* V2LuYO8 in I-4: DFT-PBEsol formation enthalpy -3.04 eV per atom